Simulation summary

Ag2Mg5Cd3Br18 [P321], temperature: 300 | PET-OMAD, anharmonic (SCPH), static frequency at 300 K, on a structure that the potential relaxed and DFT didn't | lowest static optical phonon frequency at Γ (SCPH, ML potential, 300 K) 29 cm-1
CdZn(CN₂)₂ [I2₁2₁2₁], temperature: 300 | PET-OMAD, anharmonic (SCPH), static frequency at 300 K, on a structure that the potential relaxed and DFT didn't | lowest static optical phonon frequency at Γ (SCPH, ML potential, 300 K) 39 cm-1